According to DFT (r2SCAN), Hf4SiAs (space group P4/mcc) has a formation energy from the elements of -0.8 eV/atom.
At the DFT (r2SCAN) level, Sr2HfIrO6 (space group Fm-3m) shows a formation energy from the elements of -2.7 eV/atom.
According to r²SCAN+rVV10, C12H18AgN5O3S (space group Pmn2_1) has a formation energy from the elements of -0.2 eV/atom.
At the DFT (r2SCAN) level, rhombohedral lead metaniobate (space group R3m) shows a formation energy from the elements of -2.6 eV/atom.
According to r²SCAN+rVV10, Ga2MgTe4 (space group I422) has a formation energy from the elements of -0.4 eV/atom.
According to DFT (r2SCAN), Cu2PSe4 (space group I-42m) has a formation energy from the elements of -0.2 eV/atom.
At the DFT (r2SCAN) level, K3MnCr2Se6 (space group C2/m) shows a formation energy from the elements of -1.1 eV/atom.
According to r²SCAN+U+rVV10, RbCoVCl6 (space group C2) has a formation energy from the elements of -1.5 eV/atom.
According to r²SCAN+rVV10, La4S3 (space group R-3m) has a formation energy from the elements of -2.0 eV/atom.
At the DFT (r2SCAN) level, Ga3Zn4Sr2Ge (space group P-4m2) shows a formation energy from the elements of -0.4 eV/atom.
According to r²SCAN+rVV10, C7H6ClNS (space group P21/c) has a formation energy from the elements of -0.1 eV/atom.
According to DFT (r2SCAN), Y2ZrIr3 (space group P63/mmc) has a formation energy from the elements of -0.9 eV/atom.
According to DFT (r2SCAN), Sc4Nb2C3Bi3 (space group C2/c) has a formation energy from the elements of -0.6 eV/atom.
According to DFT (r2SCAN), TiAuGaAl (space group Pmmm) has a formation energy from the elements of -0.5 eV/atom.
At the DFT (r2SCAN) level, Ca5Ga2Al3Sn (space group P-6m2) shows a formation energy from the elements of -0.5 eV/atom.
According to r²SCAN+rVV10, BaTeSe (space group C2) has a formation energy from the elements of -1.5 eV/atom.